Mo3Si (space group Pm-3n), dissolved La, rich limits set by the pure elements or spontaneous vacancies, ignoring other compounds by DFT-r2SCAN (remark: this method missed its lab check) -> equilibrium activation energy Q for diffusion via Mo vacancies in the Mo-rich limit, measured from its lowest-energy site 4.05 eV, equilibrium activation energy for diffusion by the Mo vacancy mechanism, relative to its most stable site (Si-rich limit) 3.60 eV
MoN (space group Pnma, orthorhombic), In solute, chemical-potential range limited by precipitation of the pure elements or by vacancies forming spontaneously, without other compounds as competing phases by optB86b-vdW on r2SCAN geometries (remark: the same calculation in r2SCAN missed its lab check; the perfect host can distort, which makes this less sure; this route is in doubt) -> equilibrium activation energy Q for diffusion via Mo vacancies in the Mo-rich limit, measured from its lowest-energy site 3.57 eV, equilibrium activation energy for diffusion by the Mo vacancy mechanism, relative to its most stable site (N-rich limit) 2.50 eV
Mo3Al (space group Pm-3n, cubic), Pt solute, chemical-potential range limited by precipitation of the pure elements or by vacancies forming spontaneously, without other compounds as competing phases by PBEsol on r2SCAN geometries (remark: the same calculation in r2SCAN missed its lab check; this route is in doubt) -> equilibrium activation energy Q for diffusion via Mo vacancies in the Mo-rich limit, measured from its lowest-energy site 6.50 eV, equilibrium activation energy for diffusion by the Mo vacancy mechanism, relative to its most stable site (Al-rich limit) 5.48 eV
MoP (space group P-6m2, hexagonal), Au solute, chemical-potential range limited by precipitation of the pure elements or by vacancies forming spontaneously, without other compounds as competing phases by DFT-r2SCAN (remark: this method missed its lab check; this route is in doubt) -> equilibrium activation energy Q for diffusion via Mo vacancies in the Mo-rich limit, measured from its lowest-energy site 7.24 eV, equilibrium activation energy for diffusion by the Mo vacancy mechanism, relative to its most stable site (P-rich limit) 4.37 eV